1. a shorted capacitor of polar (Pca21) HfO2 (001) between O-ended IrO2(100) electrodes, 8 cation planes thick, rutile IrO2 strained to fit the film, abrupt single-domain model, polarization counted from cubic fluorite, polarized from bottom to top, with one O moved from the film's outermost layer into the electrode at the top interface, one per 79 Å², neutral cell, planes counted from the interface that the polarization points away from: r2SCAN+rVV10 (remark: not checked against measurements; the electrode is strained by up to 5.1%; the film became distorted at an interface) defect-induced band shift relative to the Fermi level in cation plane 7 0.07 eV, defect-induced band shift relative to the Fermi level in cation plane 8 0.06 eV